Simulation summary

| Compound | Case | Method | Remark | Stable charge across the gap of amorphous InGa3Zn2O8 [e] |
|---|---|---|---|---|
| O vacancy near the amorphous HfO2/amorphous InGa3Zn2O8 interface | site with 3 Hf and 1 Zn neighbors in amorphous HfO2, 2.0 Å away from interface 1 | r²SCAN | one site in one model; shallow levels aren't counted; includes a wider rearrangement of the stack; a lower structure may be missing | 2 |